Computed values

formula & case & functional & remark & E_bind (E_F at Ge VBM, relative to interstitial H at 5.3 Å depth in Ge, positive = bound) [eV] & E_b (relative to H_i at 5.3 Å depth in Ge, E_F = E_V + E_g/2 of Ge, positive if bound) [eV] & energy released on capture of an interstitial H atom from 5.3 Å inside the Ge (E_C − E_F = 0 in Ge) [eV] \\
\hline
H-decorated Ge dangling-bond defect (two Ge-Ge back bonds, one Ge-O back bond) close to the Ge(001)-HfO2 interface & 0.3 Å inside the Ge from interface 2, where its bottom (001) surface meets HfO2 & r2SCAN & one site in one model; a lower structure may be missing; not checked against measurements & 1.87 & 1.87 & 1.72 \\